Calculated properties

Q: What does PET-MAD-S 1.6 (machine-learned potential) give for Ti2Ta (P3m1)?
A: The bulk modulus B is 122 GPa.

Task: estimate the r2SCAN+D3(BJ) result for WTaS2Se2 (Pm).
Answer: density of electronic states g(E) within roughly 0.4 eV on either side of the Fermi level 0.376 states/eV per atom